{"compound": "ordered WGe0.5Si1.5", "space_group": "Amm2, #38", "method": "HSE06", "calculated bandgap [eV]": 0.00}